DFT results

tetragonal Ga3V (I4/mmm)
functional: PBE
theoretical VBM–CBM gap: 0.00 eV

triclinic Sc2S3O11 (P-1)
functional: evGW0 from r²SCAN
E_g^dir (evGW₀): 8.05 eV

ThSiI (P-3m1)
functional: optB86b-vdW
mass per unit volume: 7.30 g cm⁻³
decomposition energy (negative if stable): -52 meV per atom
DOS at the Fermi level: 0.31 per eV per atom

cubic Cr4FeLiS8 (F-43m)
functional: r2SCAN
formation energy: -1.05 eV atom⁻¹